1. gas-phase dissociation In(OMe) → In + OCH3: r2SCAN-D4//ωB97X-D3(BJ) (remark: not checked against measurements) bond dissociation energy at 0 K 3.28 eV